Simulation summary

With r²SCAN, we obtain for Sr3Ir4Si4 in I-43m (remark: metallic, and in good metals electrons carry most of the heat) a bulk over shear modulus of 2.15, a longitudinal sound speed of 4.94 km/s, a transverse sound speed of 2.65 km/s, a mean sound speed of 2.96 km/s, a Debye temperature of 327 K and a minimum lattice thermal conductivity of 0.78 W/(m K).
With r²SCAN+rVV10, we obtain for monoclinic TlZnInBr₄ in P2₁/m a nearest neighbours (Zn–Br) of 2.38 Å, a nearest neighbours (Tl–Br) of 3.24 Å and a nearest neighbours (In–Br) of 3.28 Å.
With r²SCAN, we obtain for trigonal K₃Cd₂ZnF₉ in P3̄m1 an electrons per atom (filled shells, F 2p) of 5.8 and a band centre from the valence band top (filled shells, F 2p) of -2.45 eV.
Calculations on orthorhombic W₃B in Cmcm with r²SCAN yield a volume of 13.3 Å³ per atom.
Calculations on tetragonal TaPt in P4/mmm with r²SCAN yield a permittivity at 633 nm (ε1) of -4.5 and a permittivity at 633 nm (ε2) of 32.
With r²SCAN+U, we obtain for monoclinic PbIn₂NpBr₈ in P2/m a site moments (Np) of 3.03 μB.
Calculations on monoclinic Na₂Fe₃F₈ in C2/m with r²SCAN+U shifted to the HSE06 gap yield a refractive index at long wavelengths of 1.45, an electronic permittivity of 2.09, a refractive index at 589 nm of 1.46, a birefringence at long wavelengths of 0.021, a birefringence at 589 nm of 0.024 and a Abbe number of 59.
Calculations on monoclinic BaSb₂P in C2/m with r²SCAN+rVV10 yield an energy above hull of 100 meV/atom, a cohesive energy of 3.49 eV/atom, a density of 5.35 g/cm³ and a formation energy with spin-orbit coupling of -0.647 eV/atom.
Calculations on C6H4N2O7 in P21 with r²SCAN+rVV10 yield a hole mass (along a) of 3.4 m_e and a hole mass (along b) of 8.6 m_e.
Calculations on trigonal BaSrAg₂In₂ in P3̄m1 with r²SCAN yield a volume of 30.6 Å³ per atom.
With r²SCAN, we obtain for tetragonal CeTcMnSi₂ in I4̄m2 a states at the Fermi level per eV per atom of its element (Ce 5d) of 0.36, a states at the Fermi level per eV per atom of its element (Ce 4f) of 0.97, a states at the Fermi level per eV per atom of its element (Tc 4d) of 0.87, a states at the Fermi level per eV per atom of its element (Mn 3d) of 0.30 and a states at the Fermi level per eV per atom of its element (Si 3p) of 0.10.
Calculations on Ca4CuIn in C2/c with r²SCAN yield an interband ε2 (0.5 eV) of 66, an interband ε2 (0.75 eV) of 58, an interband ε2 (1 eV) of 35, an interband ε2 (1.25 eV) of 23, an interband ε2 (1.5 eV) of 20 and an interband ε2 (2 eV) of 10.
With r²SCAN, we obtain for LaCuSi in P-6m2 an interband ε2 (0.5 eV) of 21, an interband ε2 (0.75 eV) of 23, an interband ε2 (1 eV) of 38, an interband ε2 (1.25 eV) of 37, an interband ε2 (1.5 eV) of 15 and an interband ε2 (2 eV) of 13.
Calculations on orthorhombic Ca₃Mg₄Rh₄ in Immm with r²SCAN yield a plasma frequency of 3.49 eV, a rms Fermi velocity of 4.82 ×10⁵ m/s, a resistivity times mean free path of 20.9 ×10⁻¹⁶ Ω m², a lowest plasma frequency of 2.97 eV, a highest plasma frequency of 4.13 eV and a resistivity times mean free path along best axis of 14.9 ×10⁻¹⁶ Ω m².
With r²SCAN, we obtain for trigonal Sr₂Ni₃CuSi₂ in P3m1 an electrons per atom (filled shells, Ni 3d) of 9.0, a band centre from the Fermi level (filled shells, Ni 3d) of -1.94 eV, an electrons per atom (filled shells, Cu 3d) of 9.7, a band centre from the Fermi level (filled shells, Cu 3d) of -3.63 eV, an electrons per atom (filled shells, Si 3p) of 3.6 and a band centre from the Fermi level (filled shells, Si 3p) of -3.37 eV.
Calculations on K5V3F14 in Cccm with r²SCAN+U shifted to the HSE06 gap yield a refractive index at 589 nm (along a) of 1.47, a refractive index at 589 nm (along b) of 1.47 and a refractive index at 589 nm (along c) of 1.48.